r2SCAN+rVV10 gives CsTmCdTe$_{3}$ [Cmcm] (temperature: 300 K) a frequency below which heat is carried in 100 nm grains (50%) of 34 cm-1 and a frequency below which heat is carried in 100 nm grains (90%) of 88 cm-1.
r2SCAN+U gives Ba$_{2}$MnTeO$_{6}$ [Fm$\bar{3}$m] a mean on site force constant (Ba) of 111 N/m, a mean on site force constant (Mn) of 130 N/m, a mean on site force constant (Te) of 696 N/m and a mean on site force constant (O) of 169 N/m.
r2SCAN+U predicts that Zn$_{2}$Ni$_{3}$O$_{8}$ [P6$_{3}$mc] has a non-polar reference's energy above the crystal of 504 meV/atom.
r2SCAN and r2SCAN+rVV10 predicts that C$_{10}$H$_{6}$CaN$_{4}$O$_{4}$ [I4$_{1}$/amd] has a highest polar longitudinal frequency of 3193 cm-1.
r2SCAN+SOC gives InAl$_{3}$As$_{4}$ [P$\bar{4}$3m] a undoped carriers of each sign (900 K) of 1.7e+15 per cm³.
HSE06 predicts that Ti$_{8}$O$_{15}$ [P$\bar{1}$] has an electronic permittivity of 6.78, a refractive index of 2.60, a birefringence of 0.648, a reflectance below the gap of 0.198 and an electronic polarisability of 38.4 Å³ per formula unit.
r2SCAN+rVV10 and r2SCAN gives Mg$_{3}$Hg$_{2}$Se$_{5}$ [I$\bar{4}$m2] an elastic constant (C11) of 77.3 GPa, an elastic constant (C12) of 32.7 GPa, an elastic constant (C13) of 46.2 GPa, an elastic constant (C33) of 60.4 GPa, an elastic constant (C44) of 22.3 GPa and an elastic constant (C66) of 8.9 GPa.
r2SCAN+rVV10 and r2SCAN gives VO$_{2}$F [Pnma] a strongest infrared line of 488 cm-1, a strongest infrared line's intensity of 2040 km/mol, a total infrared intensity of 3757 km/mol and a highest polar longitudinal frequency of 1115 cm-1.